Simulation summary

| Crystal | Space group | System | Theory | Remark | Result |
|---|---|---|---|---|---|
| ordered BeTe$_{0.5}$S$_{0.5}$ | I-42d | substitutional N on the Te site, at the allowed chemical potentials that minimize its formation energy | r²SCAN with HSE06 band edges | - | formation energy at the VBM for charge state 0 3.15 eV; formation energy at the VBM for charge state -1 3.28 eV |
| HgCd$_2$SeS$_2$ | Cmc2$_1$ | substitutional F on the Se site, at the allowed chemical potentials that minimize its formation energy | r²SCAN+rVV10 with HSE06 band edges | - | formation energy ΔE$_f$ with the Fermi level at the center of the bandgap 0.57 eV |
| CoSbS3 | Pnma | F on S's site, site 4c at 0.28 0.25 0.21 | r²SCAN with HSE06 band edges | - | zero-phonon line for hole capture in charge state 0 0.60 eV; Franck-Condon shift d$_{FC}$ for capture of a hole by a center of charge 0 0.28 eV; average phonon energy for hole capture in charge state 0 17 meV; lower bound on the Huang–Rhys factor S for hole capture in charge state 0 17.1; crossing-point barrier for nonradiative multiphonon hole capture by the center in charge state 0 0.09 eV; emission peak energy for radiative hole capture in charge state 0 0.32 eV |
| L-antimony(III) oxide fluoride | - | (101)-oriented surface, F-terminated, with Sb beneath, from the bulk band edges | r²SCAN+rVV10 | - | conduction band minimum below the vacuum level 2.2 eV |
| InGaZnO$_4$ (indium gallium zinc oxide) | P2/m | vacancy–Al defect pair (V$_{Zn}$–Al$_{Ga}$), ordered mixed crystal | HSE06 hybrid DFT | Al_Ga–v_Zn can rearrange into a lower defect | metastable trap level E$_t$ − E$_v$ (-1/-2) 1.09 eV; metastable trap depth E$_c$ − E$_t$ (-1/-2) 1.89 eV |
| alpha-quartz GeO2 | P3121 | Y on Ge's site next to interstitial H | PBE0 | Y_Ge can rearrange into a lower defect | pairing energy for Y$_{Ge}^{0}$ + H$_{i}^{+1}$ → (Y$_{Ge}$–H$_{i}$)$^{+1}$ (positive means attraction) 1.06 eV; pairing energy for Y$_{Ge}^{-1}$ + H$_{i}^{+1}$ → (Y$_{Ge}$–H$_{i}$)$^{0}$ (positive means attraction) 1.55 eV |
| WSeS (tungsten sulfide selenide) | P-3m1 | (0001)-oriented surface, Se-terminated, with W, Se and S beneath, from the bulk band edges | HSE06 hybrid DFT | - | E$_{vac}$ − E$_{VBM}$ 5.3 eV |
| Ni(VO)$_2$(PO$_4$)$_2$ | P2$_1$/c | (010)-oriented surface, terminated by half a layer of O, with V beneath, from the bulk band edges | r²SCAN+U | - | conduction band minimum below the vacuum level 4.5 eV |